compound & symmetry & system & functional & remark & surface energy γ [J m⁻²] \\
\hline
Nb2C & Pnma & (100) surface, 16.3 Å film & optB88-vdW & doubtful: it includes the strain energy of another functional's geometry & 3.21 \\